Computed values

beryllium telluride (R-3m) was studied in mBJ, where its calculated band gap equals 2.45 eV. In experiments on BeTe (F-43m), the band gap is 2.8 eV (indirect).
Ca2SrSn2O7 (I4/mmm) was studied in r2SCAN+D3(BJ), where its energy of formation equals -2.60 eV/atom.
Cu3Au-type MnNi3 (under biaxial strain of +1.6% in the (001) plane) was studied in HSE06, where its calculated band gap equals 0.00 eV. When unstrained MnNi3 (ordered fcc, Pm-3m) is measured, the band gap is 0 eV (metallic, no gap).
Within PBEsol, VTa2 (I4/mmm) is found to have a density of states within about 0.2 eV of the Fermi level of 1.510 states/eV per atom, a mean Fermi velocity of 4.047 10⁵ m/s, a Drude plasma energy (mean over directions) of 7.186 eV, a Drude plasma energy (in the basal plane) of 7.617 eV, a Drude plasma energy (along c) of 6.237 eV and a resistivity times mean free path, ρλ (mean over directions) of 4.801 10⁻¹⁶ Ω m².
Within PBEsol, Pd3Zn (Pm-3m) is found to have a lowest optical phonon at the zone centre (negative if imaginary) of 140.1 cm⁻¹.
MnFe2Si (Fm-3m) (+1.2% shear strain between [110] and [001]) was studied in r2SCAN, where its lowest optical phonon at the zone centre (negative if imaginary) equals 257.9 cm⁻¹.
Within HSE06, HfReB2 (Amm2) is found to have a density of states within about 0.2 eV of the Fermi level of 0.331 states/eV per atom and a mean Fermi velocity of 5.592 10⁵ m/s.
Within LDA, HgSnSe (Cmme) (under biaxial strain of +1% in the (001) plane) is found to have a volume of 25.2 Å³/atom.